{"formula": "Y2ScRh3Ni3In3", "sg": "Imm2", "xc": "PBEsol", "compression modulus [GPa]": 133}
{"formula": "ReMo2Se2Te4", "sg": "P-6m2", "xc": "r²SCAN", "average DOS within approximately ±0.2 eV of the Fermi level [states/eV per atom]": 0.226}